Simulation summary

Sc3MgIn4 (I4/mmm, no. 139) was studied in r2SCAN, where its net moment equals 0.12 μB/atom.
NpPd2Au3 (Imm2, no. 44) was studied in r2SCAN, where its net moment equals 0.00 μB/atom.
PbMnPuO5 (C2/c, no. 15) was studied in r²SCAN+U, where its net moment equals 0.88 μB/atom.
IrO(Se2O5)(SeO3) (Cc) was studied in r²SCAN+rVV10, where its net moment equals 0.08 μB/atom.
Fe4ZnN (C2/c, no. 15) was studied in r2SCAN, where its net moment equals 1.70 μB/atom.
BaMnSe2 (P21/c, no. 14) was studied in r²SCAN+rVV10, where its net moment equals 0.00 μB/atom.
La2MnIn8 (P4/mmm, no. 123) was studied in r2SCAN, where its net moment equals 0.00 μB/atom.
Ni2Pt9In (P4/mmm, no. 123) was studied in r2SCAN, where its net moment equals 0.00 μB/atom.
Within r2SCAN, YScMg3 (P-1) is found to have a net moment of 0.10 μB/atom.
Within r2SCAN, Pd3Pt2Au2 (P-1, no. 2) is found to have a net moment of 0.15 μB/atom.
AcCoSbO6 (C2, no. 5) was studied in r²SCAN+U, where its net moment equals 0.00 μB/atom.
Yb2Ti(BO3)2 (C2/m, no. 12) was studied in r²SCAN+U, where its net moment equals 0.00 μB/atom.
MnFe2Ir5 (Pbam) was studied in r2SCAN, where its net moment equals 0.00 μB/atom.
CoPt7 (Fm-3m, no. 225) was studied in r2SCAN, where its net moment equals 0.59 μB/atom.
TaSeS (R3m) was studied in r²SCAN+rVV10, where its net moment equals 0.23 μB/atom.
Within r²SCAN+U, CrP2O7 (P21/c, no. 14) is found to have a net moment of 0.20 μB/atom.
Within r²SCAN+U, Cs2MnV2O6Br2 (Cmm2, no. 35) is found to have a net moment of 0.00 μB/atom.
Y6SnSi2 (Immm, no. 71) was studied in r2SCAN, where its net moment equals 0.02 μB/atom.
K2BaYF8 (I-4m2) was studied in r2SCAN, where its net moment equals 0.08 μB/atom.
KCuHgF6 (P312, no. 149) was studied in r2SCAN, where its net moment equals 0.22 μB/atom.
Sr3ZnRu2O9 (P-3m1) was studied in r2SCAN, where its net moment equals 0.00 μB/atom.
Within r2SCAN, MnPdPtGa (I-4m2, no. 119) is found to have a net moment of 0.00 μB/atom.
Y2Mn3RuSi4 (P-4m2) was studied in r2SCAN, where its net moment equals 0.31 μB/atom.
CsReBr6 (C2/c, no. 15) was studied in r²SCAN+rVV10, where its net moment equals 0.25 μB/atom.